Computed values

gas-phase dissociative ionization e⁻ + GaF3(OMe2) → GaF2(OMe2)⁺ + F + 2 e⁻ by r2SCAN-D4//ωB97X-D3(BJ) (remark: not checked against measurements) → thermochemical onset at 0 K 12.65 eV
gas-phase DEA reaction CH3CHF2 + e⁻ → CH3CF2⁻ + H, parent molecule: 1,1-difluoroethane by CCSD(T)//ωB97X-D3(BJ) (remark: not checked against measurements) → thermochemical onset at 0 K 3.57 eV
gas-phase dissociative electron attachment e⁻ + SiH3(OMe) → SiH3⁻ + OCH3 by r2SCAN-D4//ωB97X-D3(BJ) (remark: not checked against measurements) → thermochemical onset at 0 K 3.07 eV
fragmentation of gaseous Ru(NH3) into Ru⁻ and NH3 upon electron attachment by ωB97M-V//ωB97X-D3(BJ) (remark: not checked against measurements; a ground state's spin is unsure; an atom's spin-orbit lowering may be too small) → thermochemical onset at 0 K -0.54 eV
the gas-phase dissociative electron attachment e⁻ + EtSH → CH3CH2S + H⁻, parent molecule: ethanethiol by r2SCAN-D4//ωB97X-D3(BJ) (remark: not checked against measurements) → thermochemical onset at 0 K 2.88 eV
gas-phase DEA reaction MnI(CO)3 + e⁻ → Mn(CO)3⁻ + I by ωB97M-V//ωB97X-D3(BJ) (remark: not checked against measurements; the double hybrid and the other functionals disagree; a ground state's spin is unsure; spin-contaminated) → thermochemical onset at 0 K 1.75 eV
gas-phase ion-pair formation e⁻ + GaEtCl2 → GaEtCl⁺ + Cl⁻ + e⁻ by ωB97M-V//ωB97X-D3(BJ) (remark: not checked against measurements) → thermochemical onset at 0 K 7.62 eV
gas-phase dissociative ionization e⁻ + VCl3(NMe2) → VCl2(NMe2)⁺ + Cl + 2 e⁻ by B2GP-PLYP-D3(BJ)//ωB97X-D3(BJ) (remark: not checked against measurements; spin-contaminated) → thermochemical onset at 0 K 11.18 eV
gas-phase dissociative ionization e⁻ + Pt(PMe3) → Pt + PMe3⁺ + 2 e⁻ by B2GP-PLYP-D3(BJ)//ωB97X-D3(BJ) (remark: not checked against measurements; includes a large, rough spin-orbit shift; a ground state's spin is unsure) → thermochemical onset at 0 K 11.17 eV
reaction Ru(CO)4(PH3)(g) + e⁻ → Ru(CO)4⁺(g) + PH3(g) + 2e⁻ by PBE0-D3(BJ)//ωB97X-D3(BJ) (remark: not checked against measurements) → thermochemical onset at 0 K 8.77 eV
electron-induced dipolar dissociation (DD) of an isolated ZnBr molecule into Zn⁺ and Br⁻ by r2SCAN-D4//ωB97X-D3(BJ) (remark: not checked against measurements) → thermochemical onset at 0 K 7.98 eV
gas-phase dissociative ionization e⁻ + SeMe(vinyl) → Se(vinyl)⁺ (rearranged) + CH3 + 2 e⁻ by r2SCAN-D4//ωB97X-D3(BJ) (remark: not checked against measurements; a ground state's spin is unsure) → thermochemical onset at 0 K 10.89 eV
formation of the TaH2F⁺/F⁻ ion pair in electron collisions with free TaH2F2 molecules by PBE0-D3(BJ)//ωB97X-D3(BJ) (remark: not checked against measurements) → thermochemical onset at 0 K 11.23 eV
gas-phase dissociative electron attachment e⁻ + disilazane → SiH3NHSiH2 + H⁻ by CCSD(T)//ωB97X-D3(BJ) (remark: not checked against measurements) → thermochemical onset at 0 K 3.16 eV
the gas-phase dissociative electron attachment e⁻ + MoMeF2 → MoMeF⁻ + F by CCSD(T)//ωB97X-D3(BJ) (remark: not checked against measurements; a ground state's spin is unsure) → thermochemical onset at 0 K 4.37 eV
gas-phase ion-pair dissociation e⁻ + AlH2(CF3) → AlH(CF3)⁺ (rearranged) + H⁻ + e⁻ by r2SCAN-D4//ωB97X-D3(BJ) (remark: not checked against measurements) → thermochemical onset at 0 K 9.04 eV
gas-phase reaction e + SbF2Br → SbF2 + Br⁺ + 2e by B2GP-PLYP-D3(BJ)//ωB97X-D3(BJ) (remark: not checked against measurements) → thermochemical onset at 0 K 14.68 eV
gas-phase DEA reaction ZrF2Cl2 + e⁻ → ZrF2Cl⁻ + Cl by B2GP-PLYP-D3(BJ)//ωB97X-D3(BJ) (remark: not checked against measurements) → thermochemical onset at 0 K 3.89 eV
the gas-phase dissociative electron attachment e⁻ + SnH2F → SnHF + H⁻ by CCSD(T)//ωB97X-D3(BJ) (remark: not checked against measurements) → thermochemical onset at 0 K 0.77 eV
gas-phase dissociative ionization e⁻ + TaCl5(py) → TaCl5⁺ + pyridine + 2 e⁻, py: pyridine by PBE0-D3(BJ)//ωB97X-D3(BJ) (remark: not checked against measurements) → thermochemical onset at 0 K 11.38 eV
formation of the Hf(SiH3)Cl2⁺/Cl⁻ ion pair in electron collisions with free Hf(SiH3)Cl3 molecules by CCSD(T)//ωB97X-D3(BJ) (remark: not checked against measurements) → thermochemical onset at 0 K 9.23 eV
dissociative ionization of gas-phase HNO by electron impact to give NH⁺ + O + 2e⁻ by B2GP-PLYP-D3(BJ)//ωB97X-D3(BJ) (remark: not checked against measurements; a ground state's spin is unsure) → thermochemical onset at 0 K 18.38 eV
ionizing electron collision that splits a free PdO molecule to give O + Pd⁺ + 2e by ωB97M-V//ωB97X-D3(BJ) (remark: not checked against measurements; includes a large, rough spin-orbit shift) → thermochemical onset at 0 K 10.43 eV
the gas-phase dissociative ionization e⁻ + MoO2FCl → MoO2Cl + F⁺ + 2 e⁻ by r2SCAN-D4//ωB97X-D3(BJ) (remark: not checked against measurements) → thermochemical onset at 0 K 23.26 eV